formula & space group & theory & remark & mixing energy relative to Ba$_2$Bi$_2$S$_5$ and Sr$_2$Bi$_2$S$_5$ in the C2/m structure [meV atom⁻¹] \\
\hline
Bi$_2$SrBaS$_5$ & #8 & HSE06 hybrid DFT & doubtful: it includes the strain energy of another functional's geometry & 2.229 \\